At the vdW-DF-cx level, Nb3Rh (Pm-3n) shows a density of states N(E) averaged over approximately EF ± 0.4 eV of 0.933 states/eV per atom. At the HISS level, a neutral germanium-on-selenium antisite (Ge_Se) in La5GeSe4 (I4/m) (30-atom supercell) shows a density of states N(E) averaged over approximately EF ± 0.4 eV of 0.326 states/eV per atom. At the SOGGA level, a neutral missing germanium atom (v_Ge) (site 3 of 7) in ordered Sn0.3Ge0.7 (Imm2) (30-atom supercell) shows a density of states N(E) averaged over approximately EF ± 0.4 eV of 0.244 states/eV per atom. At the DFT-PBEsol level, SrIrCuO5 (C2/c) shows a density of states N(E) averaged over approximately EF ± 0.4 eV of 0.714 states/eV per atom, a spin polarization near EF of 0.71 % and a max. atomic spin moment ms of 0.065 μB. At the r2SCAN+SOC level, a substitutional aluminum impurity at the zinc site (Al_Zn) in Mg3Cu2Zn2P4 (P-3m1) (1 out of 8) shows a density of states N(E) averaged over approximately EF ± 0.4 eV of 0.124 states/eV per atom. At the DFT-r2SCAN level, a substitutional tin impurity at the silicon site (Sn_Si) (site 1 of 6) in GeSi6C (Pmm2) (1 out of 48) shows a density of states N(E) averaged over approximately EF ± 0.4 eV of 0.059 states/eV per atom. At the r2SCAN+D3(BJ) level, VSe2 (P63/mmc) shows a density of states N(E) averaged over approximately EF ± 0.4 eV of 0.473 states/eV per atom, a spin polarization near EF of 46.71 % and a max. atomic spin moment ms of 1.244 μB. According to DFT-PBEsol, a neutral missing yttrium atom (v_Y) in MgY2ScC (P4/mmm) (30-atom supercell) has a density of states N(E) averaged over approximately EF ± 0.4 eV of 0.942 states/eV per atom. At the HSE12s level, WPd6Zn (P4/mmm) shows a density of states N(E) averaged over approximately EF ± 0.4 eV of 0.274 states/eV per atom. According to DFT-PBEsol, a neutral missing aluminum atom (v_Al) in TiTa5Al2C4 (P-3m1) (48-atom supercell) has a density of states N(E) averaged over approximately EF ± 0.4 eV of 0.335 states/eV per atom. At the SOGGA level, Pd6TeS (Amm2) shows a density of states N(E) averaged over approximately EF ± 0.4 eV of 0.635 states/eV per atom. At the DFT-r2SCAN level, Pd2NiTe6 (P-31m) shows a density of states N(E) averaged over approximately EF ± 0.4 eV of 0.469 states/eV per atom. According to DFT-PBEsol, a neutral Cu vacancy in Nb6NiCu (I4/mmm) (32-atom cell) has a density of states N(E) averaged over approximately EF ± 0.4 eV of 0.983 states/eV per atom. According to r2SCAN+SOC, a substitutional tantalum impurity at the indium site (Ta_In) in fluorite-type PtIn2 (1 out of 16) has a density of states N(E) averaged over approximately EF ± 0.4 eV of 0.453 states/eV per atom. At the r2SCAN+SOC level, Ta10Nb3 (P-1) shows a density of states N(E) averaged over approximately EF ± 0.4 eV of 1.295 states/eV per atom. According to DFT-HSE06, a substitutional copper impurity at the zinc site (Cu_Zn) in La2Rh3Zn (R-3m) (1 out of 4) has a density of states N(E) averaged over approximately EF ± 0.4 eV of 0.364 states/eV per atom. At the DFT-HSE06 level, a substitutional sodium impurity at the calcium site (Na_Ca) in Ba3Sr3Ca (P63/m) (doped with 25% sodium) shows a density of states N(E) averaged over approximately EF ± 0.4 eV of 1.208 states/eV per atom. At the DFT-r2SCAN level, a substitutional bromine impurity at the carbon site (Br_C) in Nb2AlC MAX phase (P63/mmc) (1 out of 8) shows a density of states N(E) averaged over approximately EF ± 0.4 eV of 0.370 states/eV per atom. At the DFT-PBEsol level, a neutral Mg-on-Ge antisite in Mg2Rh3Ge2 (R-3m) (28-atom cell) shows a density of states N(E) averaged over approximately EF ± 0.4 eV of 0.430 states/eV per atom. At the DFT-PBEsol level, a substitutional tin impurity at the copper site (Sn_Cu) in infinite-layer CaCuO2 (1 out of 8) shows a density of states N(E) averaged over approximately EF ± 0.4 eV of 0.119 states/eV per atom. At the DFT-PBEsol level, B20 PdGa shows a density of states N(E) averaged over approximately EF ± 0.4 eV of 0.284 states/eV per atom. At the WC level, a substitutional silicon impurity at the aluminum site (Si_Al) (site 1 of 3) in Sr2MgAu3Al4 (C222) (1 out of 12) shows a density of states N(E) averaged over approximately EF ± 0.4 eV of 0.468 states/eV per atom. According to DFT-HSE06, a substitutional niobium impurity at the tantalum site (Nb_Ta) in TaVMo6 (P4/mmm) (1 out of 4) has a density of states N(E) averaged over approximately EF ± 0.4 eV of 0.409 states/eV per atom. According to DFT-HSE06, TiV2MoN4 (P3m1) has a density of states N(E) averaged over approximately EF ± 0.4 eV of 0.265 states/eV per atom. According to DFT-PBEsol, a neutral missing carbon atom (v_C) in Si3CSn2 (Cm) (36-atom supercell) has a density of states N(E) averaged over approximately EF ± 0.4 eV of 0.180 states/eV per atom. According to DFT-r2SCAN, SrIrZnO5 (C2/c) has a density of states N(E) averaged over approximately EF ± 0.4 eV of 0.216 states/eV per atom, a spin polarization near EF of 30.28 % and a max. atomic spin moment ms of 1.272 μB. According to DFT-r2SCAN, WNiAl2 (Fm-3m) has a density of states N(E) averaged over approximately EF ± 0.4 eV of 0.772 states/eV per atom. At the mBEEF level, substitutional arsenic (As_Ti) (11-fold site) in Ti (P6/mmm) (1 out of 36) shows a density of states N(E) averaged over approximately EF ± 0.4 eV of 1.065 states/eV per atom. According to optB86b-vdW, Ta4CuGa (P4/mcc) has a density of states N(E) averaged over approximately EF ± 0.4 eV of 0.747 states/eV per atom. At the DFT-PBEsol level, P substituting for N in Hf6NO (P-31c) (1 in 4) shows a density of states N(E) averaged over approximately EF ± 0.4 eV of 0.571 states/eV per atom. According to DFT-PBEsol, a substitutional scandium impurity at the hafnium site (Sc_Hf) in YHfGe (P4/nmm) (1 out of 8) has a density of states N(E) averaged over approximately EF ± 0.4 eV of 0.828 states/eV per atom. According to r2SCAN+rVV10+SOC, a neutral C vacancy (next to 3 Ti and 3 W) in Ti2WTa2C5 (R3m) (40-atom cell) has a density of states N(E) averaged over approximately EF ± 0.4 eV of 0.319 states/eV per atom.